Calculated properties

ordered Ga0.875Al0.125As [F-43m], Gd_Ga, ordered-alloy host, Wyckoff position 24g, coordinated by 4 As atoms (mean bond length 2.46 Å) by HSE06 -> closest gadolinium–arsenic distance, charge state 0 2.73 Å, off-centre displacement of the Gd atom at charge 0 0.17 Å